ωB97M-V//r2SCAN+rVV10 predicts that bis(ethylcyclopentadienyl)ruthenium adsorbed on a full inhibitor layer of octylphosphonic acid (bound by OctPO3H2 + OH* → PC8H18O3* + H2O; 0.7 per nm²) on SiOCH, modeled as methylated amorphous SiO2 with 2.8 Si-CH3 and 1.4 OH per nm² (1.45 nm² cell) (remark: not checked against measurements; one patch of a glass that a learned potential made; the slab may have a lower form) has a ΔE_ads for the molecularly adsorbed state (negative = stable) of -1.03 eV.